Simulation summary

Crystal  Symmetry  Method  Energy at which direct absorption first reaches 1 per micrometre [eV]  Calculated absorption onset energy minus bandgap [eV]  Energy at which direct absorption first reaches 10 per micrometre [eV]  Coefficient of direct absorption for 589 nm light [per μm]  Maximum theoretical PV efficiency for a 0.5-micrometer-thick absorber (direct absorption only) [%]
Fe<sub>2</sub>MgBr<sub>8</sub>  C2/m, #12  r²SCAN+U+rVV10 shifted to the HSE06 gap  2.91  0.09  3.01  0.00  5.7
Mg<sub>11</sub>Cu<sub>2</sub>O<sub>13</sub>  C2/m, #12  r²SCAN shifted to the HSE06 gap  3.66  0.05  3.68  0.00  0.6
W<sub>2</sub>FeLiO<sub>8</sub>  C2/c, #15  r²SCAN+U shifted to the HSE06 gap  3.77  0.04  4.05  0.00  0.4
Ni<sub>2</sub>HgBr<sub>6</sub>  P-31m, #162  r²SCAN+U+rVV10 shifted to the HSE06 gap  3.41  0.05  3.95  0.00  1.6
AlAcSrS<sub>4</sub>  P2<sub>1</sub>/m, #11  r²SCAN+rVV10 shifted to the HSE06 gap  3.74  0.87  4.67  0.00  0.9
TlSnF7  P21/c  r²SCAN shifted to the HSE06 gap  4.32  0.13  5.20  0.00  0.0
C<sub>14</sub>H<sub>14</sub>Cl<sub>2</sub>FeN<sub>3</sub>O<sub>3</sub>  P-1, #2  r²SCAN+rVV10 shifted to the HSE06 gap  3.87  0.50  4.30  0.00  0.5
MgAgF<sub>3</sub>  R-3c, #167  r²SCAN shifted to the HSE06 gap  5.08  0.80  7.01  0.00  0.0
RbInF₄·2H₂O  C2/c  r²SCAN shifted to the HSE06 gap  7.74  0.59  8.16  0.00  0.0
C<sub>28</sub>H<sub>26</sub>CuN<sub>4</sub>O<sub>6</sub>  P-1, #2  r²SCAN+rVV10 shifted to the HSE06 gap  4.46  0.40  5.05  0.00  0.0
Zn<sub>2</sub>SiO<sub>4</sub>  R-3, #148  r²SCAN shifted to the HSE06 gap  5.17  0.33  6.05  0.00  0.0
Ni<sub>2</sub>TeO<sub>3</sub>Cl<sub>2</sub>  P2<sub>1</sub>/m, #11  r²SCAN+U+rVV10 shifted to the HSE06 gap  3.95  0.24  4.70  0.00  0.1
Hf3TiO8  P-1  r²SCAN shifted to the HSE06 gap  4.69  0.10  4.98  0.00  0.0
BeCs<sub>2</sub>SiS<sub>4</sub>  Fddd, #70  r²SCAN+rVV10 shifted to the HSE06 gap  4.93  0.51  5.44  0.00  0.0
C<sub>7</sub>H<sub>9</sub>N<sub>2</sub>O<sub>4</sub>P  P-1, #2  r²SCAN+rVV10 shifted to the HSE06 gap  4.68  0.04  4.70  0.00  0.0
Ta<sub>2</sub>Ni<sub>2</sub>Mg<sub>2</sub>O<sub>9</sub>  P-3c1, #165  r²SCAN+U shifted to the HSE06 gap  5.10  0.01  5.47  0.00  0.0